crystal, case, method, remark, "Arrhenius activation energy at 250 °C, relative to the adsorbed state [eV]", log10 of the forward rate constant from the adsorbed state (s⁻¹) at 250 °C, log10 of the backward rate constant (s⁻¹) at 250 °C, log10 of the reactive sticking probability at 250 °C
amorphous SiO2 with 4.1 OH per nm², "reaction OH* + EtOH → OEt* + H2O (EtOH = ethanol), 1.45 nm² cell, gas at 10 Pa", transition-state theory on rev-vdW-DF2//r2SCAN+rVV10, this method missed its lab check on sticking probabilities; a higher saddle may lie on the way; one patch of a glass that a learned potential made; the saddle covers only part of the step; the slab has a lower form, 1.18, 0.1, 6.0, -8.5